DFT (PBEsol) predicts that the (101) facet of BaSr2Fe2O6 in I4/mmm (11.3-Å-thick slab) (remark: not the ground state) has a surface energy of 0.73 J/m2.